ωB97X-D3(BJ) gives the transition state of the gas-phase protolysis InCp + CH3CH2OH → In(CH3CH2O) + CpH (reaction path with 2S+1 = 1) a r(In–C) for the bond being broken of 2.85 Å, a Mayer bond order for the In-C bond being cleaved of 0.51, a r(H–O) for the bond being broken of 1.33 Å, a Mayer bond order for the H-O bond being cleaved of 0.32, an In-O distance (forming bond) of 2.16 Å and a Mayer bond order of the forming In-O bond of 0.50.
optB88-vdW//rev-vdW-DF2 gives the reaction AlH(CH3)2* → Al(CH3)2* + H* on Al/Sc-terminated Al3Sc(111) precovered with 4.3 N(CH3)2 per nm² (1.16 nm² cell) (remark: this method puts whole depositions too far uphill) a reaction energy relative to isolated adsorbed species, without coadsorbate interactions of -0.04 eV.
harmonic transition-state theory on RPBE//rev-vdW-DF2 gives the step H₂O* → OH* + H* on hfac-precovered Ir(211) (1.6 hfac/nm²) (1.82 nm² cell, hfac: hexafluoroacetylacetonate) a 200 °C forward rate constant, log10(k/s⁻¹) of 7.2, a 300 °C forward rate constant, log10(k/s⁻¹) of 8.3, a 400 °C forward rate constant, log10(k/s⁻¹) of 9.1 and a common logarithm of the rate constant of the back reaction in s⁻¹ per site, at 300 °C and unit coverages of 2.5.
HSE06 gives the Fe(Ga)-Nᵢ complex in GaN (charge +1, spin 5/2, about C1 symmetry, nucleus: Ga with 4 N at 1.89 to 2.09 Å, 3.48 Å from the atom with the most spin) (remark: a state with opposed spins is lower; not HSE06's ground state; the isotropic part lacks core polarization) a ⁶⁹Ga principal hyperfine coupling constant (smallest in magnitude) of 7.34 MHz, a middle principal value of A(⁶⁹Ga) by magnitude of 7.95 MHz and a ⁶⁹Ga principal hyperfine coupling constant (largest in magnitude) of 16.3 MHz.
r2SCAN+rVV10 predicts that the band of the In-Cl stretch of Cl bonded to In (one mode per cell) at the reacting site after the step MoO2Cl2 → MoO2Cl* + Cl* on bare InP(110) (1.5 nm² cell) (remark: not checked against measurements; the product may have lower forms) has an IR intensity per cell with the field normal to the surface of 5.7 km/mol.
r²SCAN predicts that tellurium-doped InSb (F-43m) with a dopant concentration of 9.0×10²⁰ atoms/cm³ (6.25% of the antimony replaced) (periodically repeated neutral impurity, at the pure host's r2SCAN+rVV10 lattice constants, SOC not included) (remark: the same calculation in HSE06 missed its lab check) has a Moss–Burstein shift from rigid-band filling of the pure host to the same electron concentration of 1.156 eV, an optical effective mass of the undoped host in the rigid-band approximation at the same electron concentration of 0.205 m_e and an unscreened plasma energy of the undoped host in the rigid-band approximation at the same electron concentration of 2.46 eV.
r2SCAN+rVV10 predicts that a C atom (bonded to 3 H and N; one of 8 alike) of intact adsorbed Sn(NMe2)4 on α-cristobalite SiO₂(101) slab with a surface F density of 4.9 atoms/nm² (coverage 0.61 × 10¹⁴ cm⁻²) has a shortest C-H bond distance of 1.09 Å, a maximum C–H bond length of 1.10 Å, a C-N bond distance of 1.45 Å and a vertical distance above the highest heavy atom of the adsorbate-free surface of 4.5 Å.
r²SCAN predicts that B on C's site next to S on C's site in 4H-SiC (space group P63mc) (4H polytype, charge +1, Cs symmetry) has an average B–Si bond length over 4 bonds to the defect B of 1.902 Å and a total spin moment m_spin of 0 Bohr magnetons.
PBEsol gives ZrO₂ + 6.25 at.% Ba + 12.5 at.% Ta (cation basis), orthorhombic Pbca, antipolar (unstressed, disorder represented by a single Zr₂₆Ta₄Ba₂O₆₄ quasirandom cell) (remark: not checked against measurements) a short lattice constant of the pseudocubic cell of 5.053 Å, an intermediate edge length of the pseudocubic cell of 5.101 Å and a longest pseudocubic lattice constant of 5.276 Å.
harmonic transition-state theory on rev-vdW-DF2 gives the reaction CH3CH(CH3)OH* → CH3CH(CH3)O* + H* on Rh(111) precovered with 6.0 Cl per nm² (1.01 nm² cell) (remark: this method missed its lab check on clean surfaces' barriers; any barrier to entering the layer is left out; may be too fast, as any rise to the separated fragments isn't counted) a log10(sr) at 300 °C, with sr the reactive sticking coefficient without blocking by the layer of -5.4.
r2SCAN+rVV10 gives the etch step *Al + *NH2 + HCl(g) → *Al-Cl + NH3(g) (HCl turning NH2 into NH3; once the site has reacted with 1 HCl) on AlN(101̄0) with each surface Al terminated by one F and each surface N by one H (computational cell spanning 0.93 nm² in the surface plane) (remark: not checked against measurements) an E_ads = E(surface + reactant) − E(surface) − E(reactant) of -0.40 eV.
HSE06 predicts that an O vacancy plus added NH near the interface between amorphous La₂O₃ and the amorphous SiO₂ beneath it (within non-crystalline La₂O₃, 0.5 Å from interface no. 1) (remark: one site in one model; this method missed its lab check) has a one third of the trace of the 139La hyperfine tensor A, atom with the most spin, charge state -1 of 116.1 MHz.